DFT results

Ir5Ni7 in P3m1 by GGA-PBEsol -> calculated band gap E_g 0.0 eV
Ag3Zn in Fm-3m, at the lattice parameters of Li3Zn by HSE -> calculated band gap E_g 0.0 eV